When ordered GaGe₀.₇₅Si₀.₂₅O₂N (space group No. 3) (temperature: 300, bands: hse06, carriers: electrons, doping: 19) is calculated with strained cells' stresses (r²SCAN), the longitudinal modulus, as AMSET was given it is 345 GPa.
We ran strained cells' stresses (r²SCAN) on marcasite-type RuSb₂ (space group No. 58) and found that its longitudinal modulus, as AMSET was given it is 244 GPa.
When GeI₂ (space group No. 194) (temperature: 600, bands: hse06, carriers: electrons, doping: 19) is calculated with strained cells' stresses (r²SCAN+D4), the longitudinal modulus, as AMSET was given it is 24 GPa.
We ran strained cells' stresses (r²SCAN+rVV10) on In2GaAlSiTe4 (space group P1) and found that its longitudinal modulus, as AMSET was given it is 65 GPa.
We ran strained cells' stresses (r²SCAN) on Cu₂CdO₄ (space group No. 88) (temperature: 900, bands: hse06, carriers: electrons, doping: 19) and found that its longitudinal modulus, as AMSET was given it is 224 GPa.
When RaPo (space group No. 225) (temperature: 600, bands: hse06, carriers: electrons, doping: 19) is calculated with strained cells' stresses (r²SCAN+rVV10), the longitudinal modulus, as AMSET was given it is 48 GPa.
We ran strained cells' stresses (r²SCAN) on Y2Mo4O15 (space group P21/c) and found that its longitudinal modulus, as AMSET was given it is 85 GPa.
When SrCaPbSe₃ (space group No. 107) (temperature: 600, bands: hse06, carriers: electrons, doping: 19) is calculated with strained cells' stresses (r²SCAN+rVV10), the longitudinal modulus, as AMSET was given it is 90 GPa.